DFT results

PBE run on half-Heusler IrZrAs (space group F-43m) finished: volume = 19.4 Å³/atom